Computed values

Within rev-vdW-DF2, Nb₂Pt [P4/nmm, #129] is found to have a heat of formation of -0.38 eV per atom.
Si₂STeSe₂ [Cm, #8] was studied in r2SCAN+rVV10, where its heat of formation equals -0.44 eV per atom.
Within HSE06, BaCuAgSnS₃Se [P1, #1] is found to have a heat of formation of -0.90 eV per atom.
Within rVV10, ZrHfS₃Se [P3m1, #156] is found to have a heat of formation of -1.60 eV per atom.
Within r²SCAN, ZrZn₂Ga [I4/mmm, #139] is found to have a heat of formation of -0.24 eV per atom.
Within HSE06, MgZr₂In [Fm3̄m, #225] (remark: doubtful: it includes the strain energy of another functional's geometry) is found to have a heat of formation of -0.15 eV per atom.
Within optB86b-vdW, ZrAl₂Ga [P4/mmm, #123] is found to have a heat of formation of -0.47 eV per atom.
Within HSE06, BaHfSb₂ [R3̄m, #166] is found to have a heat of formation of -0.90 eV per atom.
CrCo₂ [Fmmm, #69] was studied in RPA@PBEsol (remark: doubtful: it includes the strain energy of another functional's geometry), where its heat of formation equals 0.16 eV per atom.
InGa₂Al₂Sb₅ [I4̄m2, #119] was studied in r2SCAN+D3(BJ)-ATM+SOC, where its heat of formation equals -0.20 eV per atom.
Within r²SCAN, ordered Hf₀.₇₅Ti₀.₂₅O₂ [C2/m, #12] is found to have a heat of formation of -3.63 eV per atom.
Within PBEsol, K₆AgAuO₂ [P6̄m2, #187] is found to have a heat of formation of -0.59 eV per atom.
L10 PdZn was studied in HSE06 (remark: doubtful: it includes the strain energy of another functional's geometry), where its heat of formation equals -0.71 eV per atom.
Within LDA, AsSeCl [P21/m] is found to have a heat of formation of -0.46 eV per atom.
Zr₂AgAl [P4/mmm, #123] was studied in r²SCAN, where its heat of formation equals -0.29 eV per atom.
WReS₃Te [P3m1, #156] was studied in rMS-RPBEl (remark: doubtful: it includes the strain energy of another functional's geometry), where its heat of formation equals -0.30 eV per atom.
Nb₃SeTe₈ [C2/m, #12] was studied in HSE06+D3(BJ), where its heat of formation equals -0.29 eV per atom.
Within MS-PBEl, ScCu4In [F-43m] (remark: doubtful: it includes the strain energy of another functional's geometry) is found to have a heat of formation of -0.31 eV per atom.
BaPt₂P₄ [Immm, #71] was studied in r²SCAN, where its heat of formation equals -0.81 eV per atom.
Mg₂YSbO₆ [R3̄, #148] was studied in r²SCAN, where its heat of formation equals -2.74 eV per atom.
Within LAK, SrAg₂P₄ [I4/mmm, #139] (remark: doubtful: it includes the strain energy of another functional's geometry) is found to have a heat of formation of -0.19 eV per atom.
Sc₂InAlC [P4/mmm, #123] was studied in rMS-RPBEl, where its heat of formation equals -0.53 eV per atom.
Within LDA, Ir4Ga3Ge [P4/mmm] is found to have a heat of formation of -0.32 eV per atom.
YTaN₂O [Fmm2, #42] was studied in MACE-MPA-0 (machine-learned potential), where its heat of formation equals -1.94 eV per atom.